Crystal & Space group & Case & Functional & Adsorption height of H relative to the highest film atom [Å] & Minimum distance between adsorbed H and its nearest Si neighbor [Å] \\
\hline
CoSi2 & Fm-3m & free-standing 0.71 nm thick (100) film, 5 atomic layers, both faces Si-terminated, with 7.1 H atoms/nm² adsorbed in an ordered layer on the top face & r2SCAN & 1.42 & 1.49 \\